Calculated properties

| crystal | space group | system | theory | result | expt. |
|---|---|---|---|---|---|
| Lu$_{2}$Ti$_{2}$O$_{7}$ | C2/m | - | r2SCAN | lattice parameter along the a axis 6.603 Å; lattice parameter b 9.220 Å; unit-cell edge length c 5.218 Å; crystallographic density D$_{x}$ 5.937 g/cm^3; mean nearest-neighbor separation 1.893 Å; conventional unit cell angle β 100.9 ° | Lu2Ti2O7 (Fd-3m): density 7290 kg/m³ |
| orthorhombic SnPb3STeSe2 | Pmm2, No. 25 | -1% axial strain in the [100] direction | r2SCAN | lattice parameter along the a axis 4.319 Å; lattice parameter b 8.767 Å; unit-cell edge length c 6.328 Å; crystallographic density D$_{x}$ 7.332 g/cm^3; mean nearest-neighbor separation 2.928 Å; distance from selenium to the closest atom in its first coordination shell 2.995 Å | - |
| HfNb$_{2}$WN$_{4}$ | Pmm2 | - | r2SCAN | lattice parameter along the a axis 2.964 Å; lattice parameter b 5.647 Å; unit-cell edge length c 5.123 Å; crystallographic density D$_{x}$ 11.70 g/cm^3; mean nearest-neighbor separation 2.182 Å | - |
| Y$_{6}$C$_{3}$Se$_{2}$S | C2/m | - | r2SCAN | lattice parameter along the a axis 6.504 Å; lattice parameter b 11.26 Å; unit-cell edge length c 6.847 Å; crystallographic density D$_{x}$ 5.301 g/cm^3; mean nearest-neighbor separation 2.620 Å; conventional unit cell angle β 108.4 ° | - |
| KNa2P | Pmmn | - | HSE06 | lattice parameter along the a axis 4.923 Å; lattice parameter b 6.445 Å; unit-cell edge length c 7.082 Å; crystallographic density D$_{x}$ 1.715 g/cm^3; mean nearest-neighbor separation 3.062 Å; avg. distance from P to its 6 NNs 2.941 Å | - |
| Na$_{2}$AuCoO$_{4}$ | Pm | - | PBEsol | lattice parameter along the a axis 3.600 Å; lattice parameter b 5.660 Å; unit-cell edge length c 5.781 Å; crystallographic density D$_{x}$ 5.428 g/cm^3; mean nearest-neighbor separation 1.977 Å; conventional unit cell angle β 108.1 ° | - |
| Ti3Co2Cu | P4/mmm | -1.5% biaxial strain in the (001) plane | r2SCAN | lattice parameter along the a axis 2.969 Å; unit-cell edge length c 9.196 Å; crystallographic density D$_{x}$ 6.656 g/cm^3; mean nearest-neighbor separation 2.587 Å; distance from cobalt to the closest atom in its first coordination shell 2.574 Å; maximum first-shell bond length around cobalt 2.589 Å | - |
| MgGa2HfO6 | R3 | - | r2SCAN | lattice parameter along the a axis 5.135 Å; unit-cell edge length c 13.78 Å; crystallographic density D$_{x}$ 6.941 g/cm^3; mean nearest-neighbor separation 1.948 Å; distance from hafnium to the closest atom in its first coordination shell 2.029 Å; maximum first-shell bond length around hafnium 2.155 Å | - |